Task: estimate the HSE06-D3(BJ)//r2SCAN+rVV10 result for the reaction O-H* + Hf(MeCp)2Me(OMe) → O-Hf(MeCp)2Me* + MeOH (Hf(MeCp)2Me(OMe) = methoxo(methyl)bis(methylcyclopentadienyl)hafnium) at a full inhibitor layer of butanethiol (bound by BuSH + OH* → C4H9S* + H2O; 3.3 per nm²), less one molecule per cell, on amorphous HfO2 with 6.7 OH per nm² (1.19 nm² cell) (remark: not checked against measurements; one patch of a glass that a learned potential made).
Answer: apparent activation energy relative to the separated reactants -0.54 eV, reaction barrier from the adsorbed state 0.47 eV, ΔETS = ETS(with inhibitor) − ETS(without inhibitor), best site on each surface 0.31 eV, ΔE, separated reactants → adsorbed products -0.69 eV and reaction energy to the fully separated products, referenced to the separated reactants -0.10 eV

Q: What does ωB97M-V/C-PCM//B3LYP-D4 give for Si-Ge bond breaking by NH3(aq) in SiGe modeled as a SiH2(GeH3)-GeH3 cluster (3 more waters included explicitly, 1 mol dm⁻³ etchant, proceeds directly with no adduct) (remark: this method missed its lab check)?
A: The Gibbs energy change ΔG for forming the prereaction complex from the separated reactants at 25 °C is 38.9 kJ mol⁻¹, the G_rel of the intermediate after bond scission and attachment of a new group to the center (25 °C, reference: separated reactants) is 115.4 kJ mol⁻¹, the Gibbs free energy of the second transition state (H transfer) relative to the separated reactants at 25 °C is 130.8 kJ mol⁻¹ and the relative Gibbs energy of the post-reaction complex (25 °C, separated reactants as zero) is -1.8 kJ mol⁻¹.